Simulation summary

Within optB88-vdW, Ru4GeSi3 (space group R3) is found to have a lowest Γ-point phonon frequency excluding acoustic modes (imaginary reported as negative) of 141.2 cm⁻¹.
Within LDA, BiAsSe2Te (space group R3m) (on the lattice of BiSbSe2Te) is found to have a lowest Γ-point phonon frequency excluding acoustic modes (imaginary reported as negative) of 31.08 cm⁻¹.
2H-CuInO2 (+3.6% biaxial strain in the (0001) plane) was studied in revPBE+D3(BJ), where its lowest Γ-point phonon frequency excluding acoustic modes (imaginary reported as negative) equals 31.04 cm⁻¹.
Hf3Mo2N5 (space group R-3m) was studied in PET-OMat-S (machine-learned potential), where its lowest Γ-point phonon frequency excluding acoustic modes (imaginary reported as negative) equals 83.09 cm⁻¹.
Within SevenNet-l3i5 (machine-learned potential), CaPd2ZrSn2 (space group R3m) is found to have a lowest Γ-point phonon frequency excluding acoustic modes (imaginary reported as negative) of 54.61 cm⁻¹.
A 2D sheet of PtSe2 (+0.5% uniaxial strain in its plane, at right angles to a shortest lattice vector) was studied in GFN1-xTB (tight binding), where its lowest Γ-point phonon frequency excluding acoustic modes (imaginary reported as negative) equals 145.2 cm⁻¹.
Within GGA-PBE, SiGe (space group P3m1) (at 4 GPa) is found to have a lowest Γ-point phonon frequency excluding acoustic modes (imaginary reported as negative) of 52.55 cm⁻¹.
Within SevenNet-l3i5 (machine-learned potential), Ru4SiPb (space group P-6m2) is found to have a lowest Γ-point phonon frequency excluding acoustic modes (imaginary reported as negative) of -105.1 cm⁻¹.
1T-PtS2 (space group P-3m1) (-1.2% biaxial strain in the (0001) plane) was studied in GFN1-xTB (tight binding), where its lowest Γ-point phonon frequency excluding acoustic modes (imaginary reported as negative) equals -285.8 cm⁻¹.
Within BLYP+D3(BJ), NaNO2 (space group Imm2) (-1.6% uniaxial strain along [001]) is found to have a lowest Γ-point phonon frequency excluding acoustic modes (imaginary reported as negative) of 160.3 cm⁻¹.
CSi3O8 (space group P3) was studied in SevenNet-l3i5 (machine-learned potential), where its lowest Γ-point phonon frequency excluding acoustic modes (imaginary reported as negative) equals -93.62 cm⁻¹.
Within WC, wurtzite GaAs (space group P63mc) is found to have a lowest Γ-point phonon frequency excluding acoustic modes (imaginary reported as negative) of 52.51 cm⁻¹.